DFT results

Compound  Space group  System  Functional  Remark  Result
Pd  -  substitutional Zr, substitution level 1/27  hybrid DFT (HSE06)  -  average DOS within approximately ±0.4 eV of the Fermi level 1.139 states/eV per atom
GaAlSb$_{2}$  C222  neutral vacant Sb site (site 1 of 2), 24 atoms per supercell  DFT (r2SCAN)  -  calculated energy gap between occupied and unoccupied states 0.000 eV
Ti$_{6}$CN$_{2}$  P4$_{2}$/mnm  (001) facet, film 4.6 angstroms in thickness  PET-MAD-S 1.6 (machine-learned potential)  -  specific surface energy 2.9 J/m2
RuCoNi  I4mm  Pt substituting for Ni, 1 in 9  hybrid DFT (HSE06)  doubtful: the result may owe much to the strain of another method's geometry  average DOS within approximately ±0.4 eV of the Fermi level 0.394 states/eV per atom; spin polarisation near the Fermi level -5.71 %; net spin magnetization integrated over the cell 38.96 Bohr magnetons; max. atomic spin moment m$_{s}$ 2.228 Bohr magnetons
Ti$_{2}$Ge  P4/nmm  substitutional Zr on the Ti site (5-fold site), substitution level 1/16  DFT (PBEsol)  -  a 3.669 Å; c lattice constant 7.157 Å; mean dopant-site bond length (CN = 5) 2.709 Å; volume change per atom 1.556 %
La$_{3}$Al$_{3}$Ga$_{2}$SnO$_{14}$  P321  -  MACE-MPA-0 (machine-learned potential)  -  c$_{44}$ 45.07 GPa; frequency of the highest optical mode at Γ in the computed cell 754.7 cm-1; La$_{3}$Ga$_{5}$SnO$_{14}$–La$_{3}$Al$_{5}$SnO$_{14}$ mixing energy (P321 endmembers as reference) 6.508 meV per atom; Poisson's ratio (Voigt–Reuss–Hill average) 0.356; aggregate compressional wave velocity V$_{P}$ 5.800 km/s; isotropic aggregate V$_{S}$ 2.743 km/s
Ca$_{2}$N$_{2}$S  C2/c  (010) facet, film 5.8 angstroms in thickness  DFT (PBEsol)  -  calculated VBM–CBM gap 0.0 eV
Sn$_{2}$GeSe$_{3}$  P3m1  (11-20) facet, film 8.2 angstroms in thickness  WC  -  ionization potential (IP) 4.7 eV
CdHg$_{3}$S$_{2}$Te$_{2}$  R3m  neutral vacant Cd site, 32-atom supercell, referenced to the pure elements  BLYP  doubtful: it includes the strain energy of another functional's geometry  E$_{form}$ 0.8 eV
Cs$_{2}$OsCl$_{5}$Br  I4mm  (100) facet, film 10.9 angstroms in thickness  hybrid DFT (HSE06)  -  calculated VBM–CBM gap 1.3 eV
In4GaAs2Sb3  I-4m2  (100) surface, 4.4 Å film  AM05  -  ionization potential (IP) 4.6 eV
Hf4RuZn3  P4/mmm  (110) surface, 11.5 Å film  SG4  -  vacuum work function 4.2 eV
YZn$_{2}$Ga$_{2}$  I4/mmm  substitutional La on the Y site, 11.1% La-doped  DFT (r2SCAN)  doubtful: differences from other cells or methods may come from unequal k-meshes, smearings or other settings  average DOS within approximately ±0.4 eV of the Fermi level 0.254 states/eV per atom
CdHg$_{4}$Se$_{2}$Te$_{3}$  I-4m2  (100) facet, film 9.0 angstroms in thickness  hybrid DFT (HSE06)  -  calculated minimum direct band gap 1.264 eV
Ti4MnIr  -  (110) film, about 8 Å thick, with Cu for the outermost Ir  hybrid DFT (HSE06)  -  average DOS within approximately ±0.2 eV of the Fermi level 0.541 states/eV per atom
Au2SnBi  -  (001) film, about 8 Å thick ({10-10} on the underlying hexagonal axes)  DFT (PBEsol)  -  vacuum work function 4.4 eV
RbSbS$_{2}$  P-1  substitutional As on the S site (site 4 of 4), substitution level 1/16  DFT (r2SCAN)  doubtful  calculated largest energy gap near the Fermi level 1.090 eV
BiSbSeTe$_{2}$  R-3m  2D sheet, 1-layer-thick film  r2SCAN+D3(BJ)  -  average nearest-neighbor distance 3.009 Å; geometric thickness (center to center of the outermost atoms) 7.147 Å; a 4.237 Å
Y3PdAuAgIn3  P3  neutral In-on-Y antisite, 27-atom cell  r2SCAN+D3(BJ)-ATM+SOC  -  average DOS within approximately ±0.4 eV of the Fermi level 0.410 states/eV per atom
TiMo$_{5}$PtAl  Pmm2  neutral antisite Mo on the Pt sublattice, 32-atom supercell, referenced to the pure elements  r2SCAN+SOC  doubtful: it includes the strain energy of another functional's geometry  E$_{form}$ 1.1 eV
ScNiCu  Cmcm  (100) facet, film 3.9 angstroms in thickness  PBEsol+DMFT  -  largest paramagnetic-state d-shell local moment at long times 0.047 Bohr magnetons; largest equal-time local magnetic moment of any d shell 0.958 Bohr magnetons; mass enhancement m*/m 1.068
USn$_{3}$  Pm-3m  (111) facet, film 5.2 angstroms in thickness  HLE17  not the ground state; doubtful  average DOS within approximately ±0.2 eV of the Fermi level 1.043 states/eV per atom; max. atomic spin moment m$_{s}$ 3.306 Bohr magnetons
InAl$_{3}$AsSb$_{3}$  Pm  -  DFT-LDA  -  calculated energy gap between occupied and unoccupied states 0.135 eV
SrTi$_{4}$O$_{8}$  R-3m  substitutional Hf on the Ti site (site 1 of 2), substitution level 1/8  DFT (r2SCAN)  -  a 5.965 Å; c lattice constant 18.03 Å; mean dopant-site bond length (CN = 6) 2.094 Å; volume change per atom 2.334 %
GaAlN$_{2}$  Pca2$_{1}$  (100) facet, film 10.9 angstroms in thickness  DFT (PBEsol)  -  E$_{vac}$ − E$_{CBM}$ 3.6 eV
SnGe4  I41/a  -  hybrid DFT (HSE06)  doubtful  calculated minimum direct band gap 0.316 eV
Pd3Se2  R32  (0001) surface, 5.2 Å film  hybrid DFT (HSE06)  -  calculated VBM–CBM gap 0.0 eV
CuAlGe  F-43m  neutral antisite Cu on the Al sublattice, 24 atoms per supercell  MS0  -  average DOS within approximately ±0.4 eV of the Fermi level 0.281 states/eV per atom
Pt2Au2Cu3  P-1  Zn substituting for Au, 1 in 8  BEEF-vdW  -  average DOS within approximately ±0.4 eV of the Fermi level 0.403 states/eV per atom
Ge$_{3}$ZnO$_{4}$  Pm  -  rVV10  -  V/N 16 Å^3/atom
Sc$_{3}$Zr$_{3}$MnAs$_{2}$  P31m  substitutional Ta on the Zr site, substitution level 1/9  DFT (r2SCAN)  -  a 7.379 Å; c lattice constant 3.782 Å; mean dopant-site bond length (CN = 12) 2.968 Å; volume change per atom -0.449 %
Ca$_{4}$RhPd$_{3}$  P4/mmm  -  LAK  -  average DOS within approximately ±0.4 eV of the Fermi level 0.366 states/eV per atom